Within GW (G0W0 from r2SCAN), the copper niobium oxide CuNbO₃ (P2₁/c) is found to have a photon energy at which the absorption coefficient reaches 10 μm⁻¹ of 1.822 eV, a reflectivity at 589 nm of 34.33 %, a refractive index n (λ = 589 nm) of 3.591, an absorption index k at 589 nm of 0.892, a refractive index n (λ = 193 nm) of 2.310 and an absorption index k at 193 nm of 1.474.
Within SCAN, the titanium tin zirconium sulfide Ti₂SnZrS₈ (P3m1) is found to have an effective mass of electrons of 0.92 m_e.
Within DFT-r2SCAN, the Hf-Cr-Al compound HfCr₄Al₃ (P4/mmm) is found to have a longitudinal wave velocity of the polycrystalline aggregate of 6.216 km s⁻¹, a transverse acoustic velocity v_T in polycrystalline form of 3.813 km s⁻¹ and an elastic Debye temperature θ_D of 509.4 K.
Ca₂LaMg₄Si₄Y (C2/m) was studied in MACE-MPA-0 (machine-learned potential), where its volume equals 22.7 Å³/atom.
Within rVV10, O (oxygen) (Cmcm) (input structure in space group P1̄) is found to have a calculated direct band gap of 0.925 eV.
MnGeSe4 (C2/m) was studied in rVV10, where its net spin moment equals 0.42 μ_B/atom.
Within rev-vdW-DF2, CdGeILa (R3̄m) is found to have a formation energy per atom of -0.99 eV/atom.
Within MACE-MPA-0 (machine-learned potential), the calcium zinc antimonide Ca₂ZnSb₂ (C2/m) ((010) in-plane biaxial strain of -1%) is found to have a volume of 27.3 Å³/atom.
Within MACE-MPA-0 (machine-learned potential), the Au-Ni-Ga compound Au₄NiGa (Cmmm) (remark: without LO-TO splitting) is found to have a highest phonon wavenumber at q = 0 (without LO–TO splitting) of 165 1/cm.
Within DD-RSH-CAM, LaPPbSe (R3m) is found to have a calculated direct band gap of 1.753 eV.
Hg₅S₄SeTeZn (Pm) (fixed Cd₅ZnS₄TeSe cell) was studied in DFT-r2SCAN, where its mean NN distance equals 2.519 Å and its Hg-site bond length averaged over the 4 nearest neighbours equals 2.609 Å.
Within PET-OMat-S (machine-learned potential), the potassium lead hafnium selenide K₂PbHfSe₄ (P2/m) is found to have a volume of 29.6 Å³/atom.
Within GW (G0W0 from PBEsol), the yttrium indium aluminum nitride YIn₅AlN₇ (R3m) ((0001) in-plane biaxial strain of -1%) is found to have a calculated direct band gap of 1.258 eV.
Within r2SCAN-L, the lanthanum palladium platinum silicide La₄PdPt₃Si₄ (Cc) (remark: doubtful: it includes the strain energy of another functional's geometry) is found to have a ΔE relative to the C2 configuration of 0.143 meV/atom.
Within DFT-r2SCAN, ordered Cs₂SeTe₀.₅S₁.₅ (Cc) (ordering with P1 symmetry, 62% of pairs unlike) is found to have a volume of 38.3 Å³/atom.
the Ti-Co compound TiCo₅ (F4̄3m) ((001) in-plane biaxial strain of +1.5%) was studied in EAM (force field), where its volume equals 12.6 Å³/atom.
the cesium silver zirconium selenide Cs₂Ag₂ZrSe₄ (C222) was studied in DFT-HSE06, where its calculated E_g equals 2.71 eV.
Within MS0, TaTi3C2Ge2 (Pmm2) is found to have an electronic DOS in a window of about ±0.2 eV centered on the Fermi energy of 0.509 states/eV per atom.
CClN (P4/nmm) was studied in DFT (LDA), where its lowest optical-branch frequency at the BZ center (negative for an imaginary mode) equals 85.37 1/cm.
InAl2As3 (Imm2) (+1% uniaxial strain along [001]) was studied in DFT-PBEsol (remark: without LO-TO splitting), where its highest phonon wavenumber at q = 0 (without LO–TO splitting) equals 350 1/cm.
Within HSE06+D3(BJ), the niobium tin sulfide Nb₂Sn₃S₁₀ (C2/m) (shear strain of +4.5% between the [010] and [100] directions) is found to have a calculated direct band gap of 0.882 eV.
Within DFT-PBEsol, Lu2CN2O2 (P63/mmc) is found to have a formation energy per atom of -2.22 eV/atom.
Within DFT-HSE06, Cd₂SeSn₃Te₄ (R3m) is found to have an electronic DOS in a window of about ±0.2 eV centered on the Fermi energy of 0.043 states/eV per atom.
Zr2TiS6 (P-31m) was studied in DFT (LDA), where its single-crystal elastic constant C33 equals 58.01 GPa, its single-crystal elastic constant C44 equals 18.12 GPa and its ν_H equals 0.206.
the hafnium cobalt sulfide Hf₆CoS₂ (P6̄2m) was studied in OFR2, where its formation energy per atom equals -0.74 eV/atom.
Within DFT-PBEsol, Ba5As2OTe (P4/mmm) (on the lattice of Ba5Sb2OTe) is found to have a single-crystal elastic constant C33 of 47.45 GPa, a single-crystal elastic constant C44 of 16.03 GPa, a ν_H of 0.227, a longitudinal wave velocity of the polycrystalline aggregate of 3.296 km s⁻¹, a transverse acoustic velocity v_T in polycrystalline form of 1.958 km s⁻¹ and an elastic Debye temperature θ_D of 193.5 K.
Within DFT-PBEsol, the lithium actinium arsenide Li₃AcAs₂ (P3̄m1) is found to have a density of 5.530 g/cc, a mean NN distance of 2.732 Å, a cell parameter a of 4.385 Å, a c-axis length of 7.171 Å and an As-site bond length averaged over the 4 nearest neighbours of 2.631 Å.
the Co-Ti-Al compound CoTiAl₆ (P6̄m2) was studied in EAM (force field) (remark: doubtful: it relaxed to a cell whose proportions differ from the given one's by over 8%), where its lowest optical-branch frequency at the BZ center (negative for an imaginary mode) equals -31.73 1/cm.
the Mg-Mn-Co-Pt compound MgMnCoPt (P4̄2m) ((100) in-plane biaxial strain of +1%) was studied in DFT-r2SCAN, where its c-axis length equals 6.235 Å, its density equals 9.709 g/cc, its mean NN distance equals 2.603 Å, its min. Mn–1NN distance equals 2.552 Å, its first-shell Mn bond distance (max.) equals 3.274 Å and its lattice strain Δd/d_0 of the (100) planes equals -1.237 %.
Sb₃Te₄ (R3̄m) (fixed Sb₃Se₄ cell) was studied in mBEEF, where its calculated E_g equals 0.00 eV.
Within DFT-HSE06, Ti3Pt12Cu (P4/mmm) (on the lattice of Mn3Pt12Cu) is found to have a calculated E_g of 0.00 eV.
Within DFT (LDA), UAs (uranium monoarsenide) (P6₃/mmc) (optimized from the NiAs prototype) is found to have a lowest optical-branch frequency at the BZ center (negative for an imaginary mode) of 94.92 1/cm.